First-principles data

Formula  Symmetry  Theory  Remark  Ratio of bulk to shear moduli (K/G)  Longitudinal sound velocity v_L [km s⁻¹]  Sound velocity v_T (shear mode) [km s⁻¹]  Debye sound velocity v_D [km s⁻¹]  Debye temperature T_D [K]  Theoretical minimum κ_L [W/(m K)]
CaSc4Sb5  Immm  r2SCAN+rVV10  metallic, and in good metals electrons carry most of the heat  2.02  4.52  2.47  2.75  276  0.59
MgHfZn6  Amm2  r²SCAN  metallic, and in good metals electrons carry most of the heat  2.04  4.42  2.41  2.69  319  0.82
Zn3(BO3)2  P-1  r²SCAN  -  2.59  5.52  2.78  3.12  414  1.2
C16H15  P-1  r2SCAN+rVV10  -  2.70  3.65  1.82  2.04  296  0.96
Ca2YAu3  Cmmm  r²SCAN  metallic, and in good metals electrons carry most of the heat  2.49  3.34  1.71  1.91  200  0.46
Zr5GaBi3  P6_3/mcm  r²SCAN  metallic, and in good metals electrons carry most of the heat  1.70  4.50  2.59  2.87  304  0.68
ScTa2S4  Imm2  r²SCAN  metallic, and in good metals electrons carry most of the heat  1.73  5.27  3.01  3.35  377  0.90
Y2IrAg  Fm-3m  r²SCAN  metallic, and in good metals electrons carry most of the heat  3.07  4.04  1.93  2.17  232  0.57
Ni2SiP  Pbca  r²SCAN  metallic, and in good metals electrons carry most of the heat  2.26  6.81  3.59  4.02  518  1.5
Sc6CN2S3  C2/m  r²SCAN  metallic, and in good metals electrons carry most of the heat  1.38  8.52  5.17  5.71  696  1.8
FeSn4  I4/mmm  r²SCAN  metallic, and in good metals electrons carry most of the heat  1.65  3.92  2.27  2.52  260  0.57
Sr5V3O12F  P6_3/m  r²SCAN  -  2.22  5.43  2.88  3.22  386  1.0
Mg3Au2Sn  P4/mmm  r²SCAN  metallic, and in good metals electrons carry most of the heat  4.01  3.34  1.45  1.63  181  0.48
YAlSi  P-6m2  r²SCAN  metallic, and in good metals electrons carry most of the heat  1.41  6.62  4.00  4.42  484  1.1
Y5Rh4Sn  P4/mmm  r²SCAN  metallic, and in good metals electrons carry most of the heat  2.68  4.37  2.18  2.45  263  0.63
ZnCo3O7  R-3  r2SCAN+U  -  2.59  5.88  2.97  3.33  458  1.4